First-principles data

Q: What does r2SCAN meta-GGA give for MgO4SiZn in Imma?
A: The density is 4.42 g/cm³, the energy above competing phases is 53 meV/atom and the cohesive energy is 5.36 eV/atom.

Task: estimate the r²SCAN+rVV10 result for Ge2SiSn in I-42d.
Answer: volume 24 Å³ per atom

Q: What does r2SCAN meta-GGA give for Cs2Ir5O10 in P21/m (remark: the magnetic order is undecided)?
A: The largest atomic moment is 0.04 μB, the magnetisation is 0.02 T, the size of the spin polarisation at Fermi level is 14 % and the lead of parallel spins over the best other order is 0.0 meV per magnetic atom.

Task: estimate the r2SCAN meta-GGA result for NiZn3 in Pm-3m.
Answer: shear modulus 44 GPa and Young's modulus 120 GPa

Task: estimate the r2SCAN meta-GGA result for As2Cl9Rb3 in P63/mmc.
Answer: bulk modulus 15 GPa

Q: What does r2SCAN meta-GGA give for GeO4Ti in Pmn21?
A: The magnetic moment is 0.0 μB per atom.

Q: What does r2SCAN meta-GGA give for Al4GePd3 in R-3m?
A: The density is 6.26 g/cm³, the cohesive energy is 4.39 eV/atom and the states at Fermi level is 0.31 per eV per atom.

Q: What does r²SCAN+rVV10 give for Bi2HgO4 in P-1?
A: The bulk modulus is 40 GPa.

Task: estimate the r²SCANh result for AlBaP3Th in Pnma.
Answer: calculated band gap 1.0 eV

Q: What does r2SCAN meta-GGA give for a neutral N vacancy in Mg2InN in P63/mmc?
A: The change of the net moment by a vacancy is 0.00 μB.

Task: estimate the r2SCAN meta-GGA result for the (100) As6BeSi3Zn2 surface in C2.
Answer: surface energy 0.9 J/m²

Task: estimate the r²SCAN+rVV10 result for Bi2O4Sr in P21/m.
Answer: density 7.52 g/cm³, energy above competing phases 82 meV/atom and cohesive energy 4.46 eV/atom
Experimentally, Bi2O4Sr (C2/m) has a density of 7.392 g/cm³ (from XRD lattice parameters).